rev-vdW-DF2 gives CH3CH(CH3)OH adsorbed on Ru(0001) precovered with 9.8 O per nm² (1.02 nm² cell) a smallest bond length between O of the adsorbate and Ru of the surface of 2.15 angstrom, a d(C–C) in the adsorbate of 1.52 angstrom and a C–O bond length in the adsorbate of 1.47 angstrom.